| Compound | Space group | Case | Method | Remark | Result |
|---|---|---|---|---|---|
| Pb16Zr12Ti3RuO48 | P1 | - | r²SCAN | - | formation energy per atom -2.6 eV/atom |
| Er2Fe3Si5 | P4/mnc | - | r²SCAN | 4f moments left out; the magnetic order is undecided | maximum magnetic moment on an individual atom 0.80 μ_B; spontaneous magnetization 0.00 T; absolute spin polarisation at the Fermi level 0.00 %; lowest energy among non-FM spin configurations, referenced to FM -9 meV per magnetic atom |
| Sc4HfN5 | Immm | (010) surface | r²SCAN | - | work function 2.3 eV |
| CF-type CaAl2O4 | - | V(Al) center | the study of a defect (r2SCAN, against HSE06's band edges, with one trapped carrier's self-interaction removed) | - | defect formation enthalpy at mid-gap E_F under the growth conditions most favourable to the defect 0.62 eV |
| AgCuZnSiTe4 | I-4 | - | HSE | - | calculated smallest direct gap 0.99 eV |
| Gd3LuMo6O24 | P1 | - | r²SCAN | - | D_calc 5.79 g/cm³; formation energy ΔE_cp relative to the most competing phases 3 meV/atom; crystal binding energy relative to isolated atoms 6.18 eV/atom |
| NiIn7V8O32 | C2/m | - | HSE | - | calculated band-gap energy 2.1 eV |
| K2Ti2O5 | C2/m | - | r²SCAN | - | D_calc 3.01 g/cm³; formation energy ΔE_cp relative to the most competing phases 0 meV/atom; crystal binding energy relative to isolated atoms 5.72 eV/atom |